reactant complex of the gas-phase protolysis Rh(C2H4)2Cp + HCOOH → Rh(C2H4)2(HCOO) + CpH, 2S+1 = 1 by ωB97X-D3(BJ) => r(H–C) for the bond made in the reaction 2.68 angstrom, Mayer bond order of the H–C bond formed in the reaction 0.00
transition state of the gas-phase protolysis Ir(MeCp)(cod) + HCl → Ir(cod)Cl + MeCpH, singlet path; MeCpH: 1-methylcyclopentadiene, cod: 1,5-cyclooctadiene by ωB97X-D3(BJ) => incipient H–C bond distance 1.18 angstrom, MBO(H···C) for the bond being formed 0.71
transition state of the gas-phase reaction HfCpCl3 + Si(OH)2(OSiH3)2 → Hf(OSi(OH)(OSiH3)2)Cl3 + CpH, singlet path; second reactant: a molecular model of a geminal silanol; surface modeled: silica by ωB97X-D3(BJ) (remark: another of the model's groups binds in the highest saddle, which may lie too low) => incipient H–C bond distance 1.43 angstrom, MBO(H···C) for the bond being formed 0.45
transition state of the gas-phase protolysis MoH2Cp2 + N2H4 → MoH2(NH2NH)Cp + CpH, on the singlet surface by ωB97X-D3(BJ) => incipient H–C bond distance 1.35 angstrom, MBO(H···C) for the bond being formed 0.54
the transition state of the gas-phase protolysis Rh(CH2CHCH2)3 + (CH3)2NNH2 → Rh(CH3N(CH3)NH)(CH2CHCH2)2 + CH3CHCH2, singlet path by ωB97X-D3(BJ) => incipient H–C bond distance 1.32 angstrom, MBO(H···C) for the bond being formed 0.64
reactant complex of the gas-phase reaction Hf(CH3)2Cp2 + Si(OH)(OSiH3)3 → Hf(OSi(OSiH3)3)(CH3)Cp2 + CH4, singlet; second reactant: a molecular model of a lone silanol; surface modeled: silica by ωB97X-D3(BJ) => r(H–C) for the bond made in the reaction 2.13 angstrom, Mayer bond order of the H–C bond formed in the reaction 0.10
the reactant complex of the gas-phase reaction Hf(CH3O)3Cp + Si(NH2)4 → Hf(NHSi(NH2)3)(CH3O)3 + CpH, singlet; second reactant: a molecular model of an amino group; surface modeled: silicon nitride by ωB97X-D3(BJ) => r(H–C) for the bond made in the reaction 2.74 angstrom, Mayer bond order of the H–C bond formed in the reaction 0.00
the reactant complex of the gas-phase protolysis Ga(CH3)3 + N2H4 → Ga(NH2NH)(CH3)2 + CH4, singlet by ωB97X-D3(BJ) => r(H–C) for the bond made in the reaction 2.55 angstrom, Mayer bond order of the H–C bond formed in the reaction 0.03
transition state of the gas-phase silylation ScCp3 + SiH4 → Sc(SiH3)Cp2 + CpH, on the singlet surface by ωB97X-D3(BJ) => incipient H–C bond distance 1.44 angstrom, MBO(H···C) for the bond being formed 0.40
the reactant complex of the gas-phase reaction Al(CH3)3 + Si(OH)(NH2)3 → Al(OSi(NH2)3)(CH3)2 + CH4, singlet; second reactant: a molecular model of a silanol on nitride; surface modeled: silicon nitride by ωB97X-D3(BJ) => r(H–C) for the bond made in the reaction 2.30 angstrom, Mayer bond order of the H–C bond formed in the reaction 0.06
the transition state of the gas-phase protolysis Pt(MeCp)(CH3)3 + HCOOH → Pt(HCOO)(CH3)3 + MeCpH, singlet path; MeCpH: 1-methylcyclopentadiene by ωB97X-D3(BJ) => incipient H–C bond distance 1.43 angstrom, MBO(H···C) for the bond being formed 0.46
transition state of the gas-phase protolysis Ru(dmpd)2 + HCOOH → Ru(HCOO)(dmpd) + Hdmpd, singlet path; Hdmpd: 2,4-dimethyl-1,3-pentadiene, dmpd: 2,4-dimethylpentadienyl by ωB97X-D3(BJ) => incipient H–C bond distance 1.46 angstrom, MBO(H···C) for the bond being formed 0.40
transition state of the gas-phase reaction HfCpCl3 + Si(OOH)(OSiH3)3 → Hf(OOSi(OSiH3)3)Cl3 + CpH, singlet path; second reactant: a molecular model of a hydroperoxide; surface modeled: silica by ωB97X-D3(BJ) (remark: another of the model's groups binds in the highest saddle, which may lie too low) => incipient H–C bond distance 1.39 angstrom, MBO(H···C) for the bond being formed 0.47
transition state of the gas-phase reaction Hf(CH3)2Cp2 + SiH3NHSiH3 → Hf(N(SiH3)2)(CH3)Cp2 + CH4, singlet path; second reactant: a molecular model of an imide bridge; surface modeled: silicon nitride by ωB97X-D3(BJ) => incipient H–C bond distance 1.45 angstrom, MBO(H···C) for the bond being formed 0.45
transition state of the gas-phase reaction Hf(CH3)2Cp2 + HOSiH2OSiH2OH → Hf(OSiH2OSiH2OH)(CH3)2Cp + CpH, singlet path; second reactant: a molecular model of a pair of neighbouring silanols; surface modeled: silica by ωB97X-D3(BJ) (remark: another of the model's groups binds in the highest saddle, which may lie too low) => incipient H–C bond distance 1.48 angstrom, MBO(H···C) for the bond being formed 0.46
the reactant complex of the gas-phase protolysis Ir(MeCp)(cod) + HI → Ir(cod)I + MeCpH, singlet; MeCpH: 1-methylcyclopentadiene, cod: 1,5-cyclooctadiene by ωB97X-D3(BJ) => r(H–C) for the bond made in the reaction 2.72 angstrom, Mayer bond order of the H–C bond formed in the reaction 0.00
post-reaction complex of the gas-phase protolysis Rh(CH2CHCH2)3 + HCOOH → Rh(CH2CHCH2)2(HCOO) + CH3CHCH2, 2S+1 = 1 by ωB97X-D3(BJ) => r(H–C) for the bond made in the reaction 1.10 angstrom, Mayer bond order of the H–C bond formed in the reaction 0.96
the transition state of the gas-phase silylation CoCp(CO)2 + SiH4 → Co(SiH3)(CO)2 + CpH, triplet path by ωB97X-D3(BJ) => incipient H–C bond distance 1.47 angstrom, MBO(H···C) for the bond being formed 0.38
reactant complex of the gas-phase reaction HfCp2Cl2 + SiH(OSiH3)3 → Hf(Si(OSiH3)3)CpCl2 + CpH, singlet; second reactant: a molecular model of a hydride; surface modeled: silica by ωB97X-D3(BJ) => r(H–C) for the bond made in the reaction 3.06 angstrom, Mayer bond order of the H–C bond formed in the reaction 0.00
transition state of the gas-phase protolysis Ni(CH2CHCH2)Cp + HCl → NiCpCl + CH3CHCH2, on the singlet surface by ωB97X-D3(BJ) => incipient H–C bond distance 1.30 angstrom, MBO(H···C) for the bond being formed 0.53
transition state for conversion of Ga(CH3)3 and HI into Ga(CH3)2I and CH4 by homogeneous vapor-phase protonolysis, on the singlet surface by ωB97X-D3(BJ) => incipient H–C bond distance 1.66 angstrom, MBO(H···C) for the bond being formed 0.21
the transition state of the gas-phase protolysis Ru(C2H5)Cp(CO)2 + HCl → RuCpCl(CO)2 + C2H6, singlet path, step 1 of 2 by ωB97X-D3(BJ) => r(H–C) for the bond made in the reaction 1.36 angstrom, Mayer bond order of the H–C bond formed in the reaction 0.36
the transition state of the gas-phase silylation Mo(CH2CHCH2)Cp(CO)2 + SiH4 → Mo(SiH3)Cp(CO)2 + CH3CHCH2, singlet path by ωB97X-D3(BJ) => incipient H–C bond distance 1.58 angstrom, MBO(H···C) for the bond being formed 0.23
the transition state of the gas-phase silylation NiCp2 + SiH4 → Ni(SiH3)Cp + CpH, triplet path by ωB97X-D3(BJ) => incipient H–C bond distance 1.45 angstrom, MBO(H···C) for the bond being formed 0.44
transition state for conversion of SiCl(CH3)3 and CH3OH into SiCl(CH3)2(OCH3) and CH4 by homogeneous vapor-phase protonolysis, on the singlet surface by ωB97X-D3(BJ) => incipient H–C bond distance 1.51 angstrom, MBO(H···C) for the bond being formed 0.32
gas-phase reaction Hf(CH3O)3Cp + Si(NH2)4 → Hf(NHSi(NH2)3)(CH3O)3 + CpH, second reactant: a molecular model of an amino group; surface modeled: silicon nitride by ωB97X-D3(BJ) => distance between the newly bonded H and C atoms in the second product 1.11 angstrom, H–C Mayer bond order in the second product (new bond) 0.92
reactant complex of the gas-phase reaction MoH2Cp2 + Si(OH)4 → MoH2(OSi(OH)3)Cp + CpH, singlet; second reactant: a molecular model of a silanol, in a model with no Si-H; surface modeled: silica by ωB97X-D3(BJ) => r(H–C) for the bond made in the reaction 2.76 angstrom, Mayer bond order of the H–C bond formed in the reaction 0.00
the transition state of the gas-phase reaction HfCpCl3 + Si(OH)(NH2)3 → Hf(OSi(NH2)3)Cl3 + CpH, singlet path; second reactant: a molecular model of a silanol on nitride; surface modeled: silicon nitride by ωB97X-D3(BJ) (remark: another of the model's groups binds in the highest saddle, which may lie too low) => incipient H–C bond distance 1.40 angstrom, MBO(H···C) for the bond being formed 0.48
transition state of the gas-phase silylation Ir(EtCp)(cod) + SiH4 → Ir(SiH3)(cod) + EtCpH, singlet path, step 2 of 2; EtCpH: 1-ethylcyclopentadiene, cod: 1,5-cyclooctadiene by ωB97X-D3(BJ) => r(H–C) for the bond made in the reaction 1.52 angstrom, Mayer bond order of the H–C bond formed in the reaction 0.40
the transition state of the gas-phase protolysis Ni(CH2CHCH2)Cp + CH3OH → Ni(CH2CHCH2)(CH3O) + CpH, singlet path by ωB97X-D3(BJ) => incipient H–C bond distance 1.26 angstrom, MBO(H···C) for the bond being formed 0.61
the transition state of the gas-phase silylation Rh(cod)Cp + SiH4 → Rh(SiH3)(cod) + CpH, singlet path, step 2 of 2; cod: 1,5-cyclooctadiene by ωB97X-D3(BJ) => r(H–C) for the bond made in the reaction 1.64 angstrom, Mayer bond order of the H–C bond formed in the reaction 0.33
transition state of the gas-phase protolysis Rh(MeCp)(chd) + HCl → Rh(chd)Cl + MeCpH, singlet path; MeCpH: 1-methylcyclopentadiene, chd: 1,3-cyclohexadiene by ωB97X-D3(BJ) => incipient H–C bond distance 1.21 angstrom, MBO(H···C) for the bond being formed 0.65